DFT results

| Formula | Symmetry | Theory | Result |
|---|---|---|---|
| bismuth magnesium iridium oxide Bi₂MgIrO₆ | No. 14 | DFT (r2SCAN) | distance between the nearest iridium and oxygen atoms 2.00 Å; distance between the nearest magnesium and oxygen atoms 2.08 Å; distance between the nearest bismuth and oxygen atoms 2.33 Å |
| intermetallic Pt₃Ag | No. 166 | DFT (r2SCAN) | smallest silver–silver separation d_min 2.77 Å; smallest platinum–platinum separation d_min 2.77 Å |
| indium neptunium chloride In₂NpCl₆ | No. 136 | r2SCAN+rVV10 | distance between the nearest neptunium and chlorine atoms 2.61 Å; distance between the nearest indium and chlorine atoms 3.07 Å |
| Mn2Rh5AlB2 | P4/mbm | DFT (r2SCAN) | distance between the nearest rhodium and boron atoms 2.13 Å; distance between the nearest rhodium and aluminum atoms 2.54 Å; distance between the nearest manganese and boron atoms 2.57 Å |
| Y10Ga3As3 | P-62m | DFT (r2SCAN) | distance between the nearest yttrium and arsenic atoms 2.91 Å; distance between the nearest yttrium and gallium atoms 2.93 Å |
| calcium gadolinium silver sulfide CaGdAgS₃ | No. 12 | DFT (r2SCAN) | distance between the nearest silver and sulfur atoms 2.48 Å; distance between the nearest gadolinium and sulfur atoms 2.76 Å; distance between the nearest calcium and sulfur atoms 2.93 Å |
| Rb₂CsGe₂Br₇ | No. 12 | r2SCAN+rVV10 | distance between the nearest germanium and bromine atoms 2.60 Å; distance between the nearest rubidium and bromine atoms 3.37 Å; distance between the nearest cesium and bromine atoms 3.86 Å |
| C₁₄H₁₃BrO₃ | No. 2 | r2SCAN+rVV10 | distance between the nearest carbon and hydrogen atoms 1.08 Å; distance between the nearest carbon and oxygen atoms 1.21 Å; smallest carbon–carbon separation d_min 1.33 Å; distance between the nearest carbon and bromine atoms 1.86 Å |
| bismuth aluminum tantalum oxide BiAlTaO₆ | No. 149 | DFT (r2SCAN) | distance between the nearest aluminum and oxygen atoms 1.91 Å; distance between the nearest tantalum and oxygen atoms 1.98 Å; distance between the nearest bismuth and oxygen atoms 2.27 Å |
| barium nickel antimonide Ba₃Ni₂Sb₄ | No. 12 | r2SCAN+rVV10 | distance between the nearest nickel and antimony atoms 2.53 Å; distance between the nearest barium and antimony atoms 3.39 Å |
| marcasite CrSb₂ | - | DFT (r2SCAN) | distance between the nearest chromium and antimony atoms 2.74 Å |
| NaTl(SO4)2 | C2/m | DFT (r2SCAN) | distance between the nearest sulfur and oxygen atoms 1.44 Å; distance between the nearest thallium and oxygen atoms 2.23 Å; distance between the nearest sodium and oxygen atoms 2.31 Å |